{"formula": "fluorinated wurtzite ZnO(10-10), with 11.9 F per nm²", "case": "surface Zn atom (bonded to 2 F and O, and to I of the adsorbate; 1.3 Å below the adsorbate-free surface's top heavy atom) beside reacted SiH2I2 (split into FH2ISi (with F from the slab, with no bond to the surface) and I (on Zn)), coverage 0.75 per nm²", "xc": "r2SCAN ΔSCF on r2SCAN+rVV10 geometries", "remark": "its lab check passed, but had no case like this; the surface is metastable, as it has a lower form; its calibration, in a metal, may not carry over; other products may be lower", "Zn 2p3/2 core-level binding energy (CLBE, from the surface's pre-adsorption vacuum level, aligned to one measured peak) [eV]": 1028.65}